| Crystal | Case | Theory | Remark | Result |
|---|---|---|---|---|
| 4H-SiC | interstitial potassium (K(i)) diffusion, singly positive | DFT-HSE06 | r2SCAN's barrier changed by -0.42 eV from the smaller supercell to the larger, so it may not be converged in the cell's size; At the highest saddle the closed shell isn't the lowest electronic state | migration barrier within the (0 0 1) plane 2.12 eV |
| rutile TiO2 | oxygen vacancy (Va(O)) diffusion, doubly positive | RPA+ on HSE06's orbitals | not checked against measurements | migration energy for a next-nearest-neighbour jump of 2.78 Å 1.28 eV |
| rhombohedral AlLaO3 | interstitial hydrogen (H(i)) diffusion, singly positive | RPA+ on HSE06's orbitals | this method missed its lab check | migration energy barrier for 3D percolation 0.21 eV |
| bixbyite Y2O3 | interstitial tungsten (W(i)) diffusion, doubly positive, unpaired electrons: 2 | DFT-HSE06 | - | migration energy (Em) for three-dimensional transport 2.52 eV |
| monoclinic HfO2 | oxygen vacancy (Va(O)) diffusion, doubly positive | CCSD(T) embedded in RPA+ | not checked against measurements | hopping barrier ΔE_mig (single hop, 3rd shortest distance, d = 2.65 Å) 0.94 eV |
| zinc-blende BN | aluminum–vacancy pair moving on the boron sublattice, triply negative | DFT-HSE06 | - | migration energy (Em) for three-dimensional transport 3.36 eV; highest solute-jump saddle-point energy Esp 0.54 eV |
| zinc-blende CdTe | titanium–vacancy pair moving on the cadmium sublattice, net charge 0 | DFT-HSE06 | - | migration energy (Em) for three-dimensional transport 1.36 eV; highest solute-jump saddle-point energy Esp 1.36 eV |
| wurtzite ZnO | interstitial tin (Sn(i)) diffusion, net charge +4 | DFT-HSE06 | r2SCAN's barrier changed by +0.32 eV from the smaller supercell to the larger, so it may not be converged in the cell's size; In r2SCAN another form that isn't compact lies up to 0.3 eV below the one that the barrier counts from; this method missed its lab check | migration energy within the (0 0 1) plane 1.75 eV |